Simulation summary

* clean CoSi<sub>2</sub>(111) with the surface stacking sequence Si/Co/Si, surface Co atom (bonded to 7 Si, and to Cl of the adsorbate; 0.5 Å below the adsorbate-free surface's top heavy atom) beside reacted InCl3 (split into Cl2In (on Co and Si) and Cl (on Co and Si)), coverage 0.91 per nm²: RPBE ΔSCF on r2SCAN+rVV10 geometries (remark: its lab check passed, but had no case like this; its calibration, in a metal, may not carry over; other products may be lower) E<sub>B</sub>(Co 2p3/2) (E<sub>F</sub> = 0, calibrated to one experimental line) 778.35 eV
* bare Co(0001) slab, surface Co atom (bonded to 2 H and 9 Co; 0.1 Å above the adsorbate-free surface's top heavy atom) beside reacted Si2H6 (split into H4Si2 (on Co) and 2 × H (on Co)), coverage 1.19 per nm²: r2SCAN ΔSCF on r2SCAN+rVV10 geometries (remark: its lab check passed, but had no case like this; its calibration, in a metal, may not carry over; other products may be lower; about the mean of a spin-split line) E<sub>B</sub>(Co 2p3/2) (E<sub>F</sub> = 0, calibrated to one experimental line) 778.43 eV